Calculated properties

InY4Zn in P4/mmm, No. 123, lattice parameters set to Y4AuZn values | r²SCAN | lowest optical phonon frequency at Γ (imaginary shown as negative): 67.30 1/cm